Computed values

Q: What does r2SCAN+rVV10 give for CsBa2Cl5 [I4/mcm]?
A: The formation energy from the elements is -2.8 eV atom⁻¹.

Task: estimate the r2SCAN result for monoclinic Na2SbAsSe4 [Pc].
Answer: net spin moment 0.0 μ_B/atom

Q: What does r2SCAN give for monoclinic NaAg3O4 [C2/m]?
A: The volumetric mass density is 6.31 g/cc and the cohesive energy (E_coh) is 3.08 eV atom⁻¹.

Q: What does r2SCAN give for rhombohedral Fe2Be3Ga [R-3m]?
A: The compression modulus is 149 GPa.

Task: estimate the HSE06 result for rhombohedral Rb3Pb3Bi [R3c].
Answer: computed bandgap 1.2 eV

Task: estimate the r2SCAN result for CrF2 [P21/c].
Answer: computed bandgap 1.4 eV

Q: What does HSE06 give for TlBa2NbO6 [R-3]?
A: The net spin moment is 0.0 μ_B/atom.

Q: What does r2SCAN give for rhombohedral Na4SrP2 [R-3m] (gap: HSE06, wavelength: 589, thickness: 500)?
A: The computed Kane energy EP of the lowest direct interband transition is 3.45 eV.

Q: What does r2SCAN give for triclinic TlIF6 [P1]?
A: The volumetric mass density is 5.11 g/cc and the cohesive energy (E_coh) is 2.80 eV atom⁻¹.

Task: estimate the r2SCAN result for tetragonal CoVSe2 [P-4m2].
Answer: net spin moment 0.0 μ_B/atom

Task: estimate the r2SCAN+U result for tetragonal KMnSbO4 [P4/nmm].
Answer: largest local moment 4.14 μB, volume magnetization μ0M 0.00 T and energy change from FM to the most stable non-FM ordering -104 meV per magnetic atom

Q: What does HSEsol give for tetragonal Li2HgCl4 [I-42m]?
A: The computed bandgap is 4.4 eV.

Q: What does PBE+U give for monoclinic MgMnO2 [C2/c]?
A: The formation energy from the elements is -2.4 eV atom⁻¹.

Task: estimate the r2SCAN+rVV10 result for hexagonal SrZnSi [P63/mmc].
Answer: compression modulus 57 GPa

Task: estimate the r2SCAN result for tetragonal SrRu2Si2 [I4/mmm].
Answer: formation energy from the elements -0.7 eV atom⁻¹

Task: estimate the r2SCAN result for orthorhombic Cu2P2O7 [Imm2].
Answer: volumetric mass density 3.30 g/cc and cohesive energy (E_coh) 4.90 eV atom⁻¹
Experimentally, Cu2P2O7 (C2/c) has a density of 4.15 g/cm³.